## adsorbate-free W(110), surface W atom (bonded to H and 10 W; level with the adsorbate-free surface's top heavy atom; one of 2 alike) beside the adsorbed product of the step N2H4 → NHNH2* + H* (N2H4 dissociates at a bond to H), adsorbed at a surface density of 0.88 × 10¹⁴ per cm²
r2SCAN+rVV10 results
remark: the product may have lower forms
bond length d(W-H): 2.04 angstrom
shortest W–W bond length: 2.68 angstrom
d_max(W–W): 3.15 angstrom